Compound	Space group	System	observed	Theory	Remark	Result
CoGeTi	P6̄2m	-	a = 6.222, c = 3.728 Å (Fe2P type)	PBE	-	a-axis length 6.181 Å; lattice constant c 3.749 Å; density 7.205 g/cm^3; mean nearest-neighbor separation 2.469 Å; mean Ge–neighbor distance (9 nearest neighbors) 2.527 Å
(110)-oriented CaO₆V₂ surface	C2/m	13.7 Å thick film	-	PBEsol	-	mean nearest-neighbor separation 1.760 Å; height difference between the highest and lowest nuclei in the film 12.86 Å; minimum distance between any two atoms 1.630 Å
Hg₂SSe₂TeZn₂	R3m	-	-	r2SCAN+D3(BJ)	-	atomic volume 26.2 Å³ per atom
(110)-oriented HfPtS₂Se₂ surface	Imm2	10.6 Å thick film	-	PBE	-	mean nearest-neighbor separation 2.458 Å; height difference between the highest and lowest nuclei in the film 8.427 Å; minimum distance between any two atoms 2.390 Å
Au5CuSn6	R-3	neutral Sn vacancy, 24-atom cell, from the pure elements	-	PBEsol	-	formation energy E_f 1.49 eV
(100)-oriented Al₂CoCu surface	Pmn2₁	6.2 Å thick film	-	PBE	doubtful: it includes the strain energy of another functional's geometry	surface formation energy 1.36 J/m²
Al₃CuNiPt	R3m	-	-	PET-OMat-S (machine-learned potential)	-	C44 15.09 GPa; ν_VRH 0.426
stishovite (SiO2)	P42/mnm	(100) surface, 4.2 Å film	SiO2 (amorphous): mean surface energy 0.259 J/m² (296 K, heat of solution)	SevenNet-l3i5 (machine-learned potential)	-	surface formation energy 0.99 J/m²